DFT results

According to HSE06 at r²SCAN's lattice, Ge on Ga's site next to interstitial O in beta-Ga2O3 in C2/m (charge +1, at a 6-fold site of Ga and a 3-fold site of O, C1 symmetry) has a bond length r(O–O) in the defect center of 1.400 Å. At the r2SCAN meta-GGA level, an O interstitial (O<sub>i</sub>) in HfO<sub>2</sub> (hafnium(IV) oxide) in Pca2<sub>1</sub> (q = 0, 3-coordinate O site, point group C1) shows a bond length r(O–O) in the defect center of 1.454 Å and a total spin magnetic moment of 0 Bohr magnetons. At the r²SCAN+rVV10 level, an O atom (in C10H24N3O3W; bonded to O and C) of the adsorbed product of the step O-W(NtBu)2(NMe2)* + O3 → O-W(NtBu)2(NMeCH2-OOOH)* (earlier: W(NtBu)2(NMe2)2 binds at O-H and loses NMe2 as HNMe2) on (101) surface of α-cristobalite SiO<sub>2</sub> with a single-silanol density of 4.9 nm⁻² (adsorption density 0.61 nm⁻²) (remark: the product may have lower forms) shows a d(O–O) of 1.43 Å, a bond length d(O-C) of 1.44 Å and a z coordinate relative to the highest non-hydrogen atom of the slab without adsorbate of 2.8 Å.